1. Ba3HgIn [Cmcm]: r2SCAN+rVV10 volume 42.0 Å³ per atom
2. V2SiO4 [Fd-3m]: r2SCAN volume 9.9 Å³ per atom